First-principles data

β-acetonitrile (C2H3N) (Cmc21), at 4 GPa by HSE06+D3 => CBM effective mass 0.93 mₑ
BaLuAgS3 (Cmcm), +1% biaxial strain in the (001) plane by PBEsol => CBM effective mass 0.65 mₑ
Li3AgSc4Se8 (P-3m1) by PBEsol => CBM effective mass 0.40 mₑ
Be2Sn2P3Sb (C2) by PBEsol (remark: doubtful: the gap is so narrow that the bands may be inverted) => CBM effective mass 0.31 mₑ
Cs2CdSi (Cmcm) by HSE06 => CBM effective mass 0.38 mₑ
Al3N2As (Cmc21), +2.25% biaxial strain in the (001) plane, other dimensions held by LDA => CBM effective mass 0.33 mₑ
Al7PAs2Sb4 (R3m), at 6 GPa by r2SCAN => CBM effective mass 0.34 mₑ
Y4Ag4Se3STe4 (Pm), +1.8% shear strain between [001] and [010] by HSE06 (remark: doubtful) => CBM effective mass 0.58 mₑ
KSnAs (P63mc), on the lattice of KSnSb by rSCAN => CBM effective mass 0.25 mₑ
NaCdI3 (R-3) by PBEsol => CBM effective mass 0.25 mₑ
PbZn2O3 (Immm) by r2SCAN => CBM effective mass 0.87 mₑ
Hf3SnO8 (P-4m2) by SCAN => CBM effective mass 0.46 mₑ